transition-state theory on rev-vdW-DF2//r²SCAN+rVV10 gives the reaction MoF6 → MoF5* + F* at a full inhibitor layer of bis(dimethylamino)dimethylsilane (bound by SiMe2(NMe2)2 + H* → SiC4H12N* + C2H7N; 1.8 per nm²) on amorphous Al2O3 with 7.2 OH per 100 Å² of surface (1.11 nm² cell, gas at 10 Pa) (remark: not checked against measurements; from a constrained structure, not a true saddle; in the adsorbed product the ligand only bridges to the surface; one patch of a glass that a learned potential made; other bonds change too; the slab has a lower form; the top may be a constrained point on the way into the layer; with estimated vibrations) a log10 of the net rate per site in s⁻¹ at 250 °C, ignoring competing reactions of 1.1, a log10 of the net rate per site in s⁻¹ at 400 °C, ignoring competing reactions of 0.5 and a log10 of the net rate per site in s⁻¹ at 550 °C, ignoring competing reactions of -1.7. ωB97X-D3(BJ) gives gaseous YCl2(OMe) (name: dichloro(methoxo)yttrium) a centre-to-ligand Y–Cl distance of 2.465 Å, a distance between the yttrium and oxygen atoms of 1.980 Å, a Cl–Y–Cl angle of 123 degrees and a θ_Cl-Y-O of 118 degrees. r²SCAN+rVV10 gives the reaction 1/2 H2(g) → H(surface) on H adsorbed on clean Ir(111), coverage 1.3 nm⁻² (0.76 nm² cell) (remark: this method missed its lab check) a mean ΔE_rxn from zero up to this coverage of -0.62 eV. r²SCAN+rVV10 predicts that butylsilane adsorbed on a-Si3N4 with an areal density of 4.3 per nm² for NH2 and 4.3 per nm² for NH (1.16 nm² cell) (remark: one patch of a glass that a learned potential made; the slab has a lower form) has a shortest distance from the molecule's Si to the surface's N of 3.16 Å and a total Bader charge of the adsorbed molecule of -0.03 e. RPBE//r²SCAN+rVV10 gives the ligand transfer F* + HCl → Cl* + HF, which hands Cl to the added Zr atom (originally bonded to 6 F) on β-ZrF4(100) with one extra ZrF4 unit (1.54 nm² cell) (remark: not checked against measurements) an energy of adsorption before the reaction step (negative if bound) of -0.07 eV, a ΔE_rxn (separated reactants → separated products) of 0.45 eV, an energy of the adsorbed products relative to the separated reactants, before desorption of 0.11 eV and a ΔE_des of the gaseous product of 0.34 eV. transition-state theory on rev-vdW-DF2//r²SCAN+rVV10 predicts that the reaction C2F3O2* + H* → CF3COOH at a full inhibitor layer of CF3COOH (bound by CF3COOH + OH* → C2O2F3* + H2O; 3.4 per nm²) on amorphous SiO2 with 4.1 OH per 100 Å² of surface (1.45 nm² cell) (remark: r2SCAN+rVV10 missed its lab check on layers' densities and losses; a lower path may exist; one patch of a glass that a learned potential made; the adsorbed product is no minimum; the products lie above the transition state; the slab has a lower form) has a log10(k_rev/s⁻¹) at 250 °C of 12.8. HSE06 on r²SCAN+rVV10 geometries predicts that a substrate-free Hf0.5Zr0.5O2 film 8 cation layers thick, cut parallel to the (011) plane of the non-polar Pbcn crystal (indexed on a 4.9 × 5.7 × 5.2 Å cell, Hf and Zr in alternate planes, bare) (remark: not checked against measurements; the k-mesh can miss a band edge) has an ionization energy of the surface with the higher vacuum level of 8.13 eV, an E_vac − E_VBM at the surface with the lower E_vac of 7.85 eV, an electron affinity referenced to the higher of the slab's two vacuum levels of 2.60 eV, an EEA on the low-vacuum-level side of the slab of 2.31 eV and a theoretical band-gap energy (counting any surface states) of 5.54 eV. rev-vdW-DF2 predicts that the reaction cyclo[CCHCH(O)CHCH]* → cyclo[CCCH(O)CHCH]* + H* on Mo(321) (remark: this method missed its lab check) has an activation energy from the adsorbed reactant of 0.32 eV. LAK on r²SCAN geometries gives an O atom (bonded to 1 In and 2 Ga; 3.07 Å from the defect) at an O vacancy (charge 0; the missing O was bonded to 2 In and 1 Ga; nearest metals In at 1.5 Å, Ga at 1.9 Å, Zn at 3.0 Å, In at 3.1 Å and Ga at 3.4 Å) in reduced-density amorphous InGaZnO4 (ρ = 4.75 g cm⁻³) (remark: such values missed their lab check; a learned potential made the glass; includes a lasting rearrangement of the glass) a ¹⁷O C_Q of 4.84 MHz. r²SCAN+rVV10 gives a free-standing (011) film of 8 cation layers cut from polar orthorhombic (Pca21) HfO2 (polar axis c, with 3 × (O replaced by 2 F) on each face per 37 Å² cell) (remark: not checked against measurements) a relative change in interlayer spacing from the bulk value for cation layers 7 and 8 (layer 1 at the positive face of the polarisation) of -5.8 %. rev-vdW-DF2 on r²SCAN+rVV10 geometries predicts that the reaction Si-O + H2O → Si-OH + H-O of one molecule with one Si-O bond in amorphous SiO2 with one OH group to six Si (modelled as Si36O75H6) (at one 1.64 Å bond picked for a low transition state, with the attacked Si bonded to 4 O, and the leaving O to 2 Si at an angle of 120° to the bond) (remark: not checked against measurements; the glass is a bond-switching model) has an initial-state energy (molecule next to the bond) referenced to the free gas and the bare glass of -0.51 eV. RPBE on r²SCAN geometries predicts that diffusion of N-site Si via N vacancies in AlTiN2 (I4_1/amd, No. 141) (an ordered alloy) (remark: the same calculation in r2SCAN missed its lab check; diffusion in real samples may be far faster) has an activation energy for diffusion including the vacancy formation energy relative to N2 of 5.47 eV.